Simulation summary

| formula | symmetry | system | method | remark | result |
|---|---|---|---|---|---|
| tetragonal Ba₂Ca₂PBiO | I4mm | neutral Ca self-interstitial (Caᵢ), 35 atoms/cell | GGA-PBEsol | doubtful: the moment doesn't fit the electron count, so bands are partly filled on this k-mesh | net spin moment of the cell 1.276 μB; largest spin moment on one atom 0.074 μB |
| SrSiO3 | Pm-3m | Cr substituting for Si, 1 in 8 | r²SCAN | - | net spin moment of the cell 2 μB; largest spin moment on one atom 1.924 μB |
| Mg2PN3 | Cmc21 | Sb substituting for Mg, 12.5% Sb | WC | - | net spin moment of the cell 1 μB; largest spin moment on one atom 0.445 μB |
| SrAl4O7 | C2/c | Mn substituting for Al (site 1 of 2), 1 in 8 | GGA-PBEsol | - | net spin moment of the cell 4 μB; largest spin moment on one atom 3.181 μB |
| monoclinic Cu₁₁Sb₃ | Pm | Cu-site Co (CoCu) (site 6 of 6), site fraction 1/22 | r²SCAN | doubtful | net spin moment of the cell 1.898 μB |
| trigonal Ru₃Rh₂Co₇ | P3m1 | Rh-site Pt (PtRh) (site 2 of 2), 25% Pt-doped | r²SCAN | doubtful: differences from other cells or methods may come from unequal k-meshes, smearings or other settings | net spin moment of the cell 28.66 μB |
| trigonal Hf₂ZrS₃Se₃ | P31m | neutral interstitial Cu (Cuᵢ), 27 atoms/cell | HSE06+D3(BJ) | doubtful | net spin moment of the cell 0.000 μB; largest spin moment on one atom 0.000 μB |
| tetragonal MnPt₇ | I4/mmm | neutral vacant Pt site (VPt) (site 1 of 3), 32 atoms/cell | HSE03 | doubtful | net spin moment of the cell 3.907 μB |
| tetragonal Cs₂PtCl₄ | P4/mmm | neutral vacant Cs site (VCs), 28 atoms/cell | GGA-PBEsol | - | net spin moment of the cell 1 μB; largest spin moment on one atom 0.134 μB |
| tetragonal Cs₂CaI₄ | I4/mmm | I-site Se (SeI) (2-fold site), site fraction 1/20 | r²SCAN | - | net spin moment of the cell 1 μB; largest spin moment on one atom 0.685 μB |
| orthorhombic CuGeO3 | Pmma | Na substituting for Ge, 1 in 6 | rVV10 | not the ground state | net spin moment of the cell 5 μB; largest spin moment on one atom 0.643 μB |
| monoclinic Cd₇SSe₂Te₄ | Cm | neutral vacant Cd site (VCd) (site 4 of 7), 28 atoms/cell | LDA | doubtful: the moment doesn't fit the electron count, so bands are partly filled on this k-mesh | net spin moment of the cell 1.031 μB; largest spin moment on one atom 0.325 μB |
| rhombohedral β-CuCNS | - | Cu-site Co (CoCu), 25% Co-doped | GGA-PBEsol | - | net spin moment of the cell 2 μB; largest spin moment on one atom 1.516 μB |
| CaPdO3 | P6322 | neutral Ca interstitial, 30-atom cell | r²SCAN | - | net spin moment of the cell 2 μB; largest spin moment on one atom 0.392 μB |
| rhombohedral SnSb₂Te₄ | R-3m | Sb-site Mn (MnSb), site fraction 1/8 | r²SCAN | doubtful: the moment doesn't fit the electron count, so bands are partly filled on this k-mesh | net spin moment of the cell 4.667 μB; largest spin moment on one atom 4.514 μB |
| CsAlF4 | P-62m | Zn substituting for Al, 1 in 6 | r2SCAN+D3(BJ) | - | net spin moment of the cell 1 μB; largest spin moment on one atom 0.276 μB |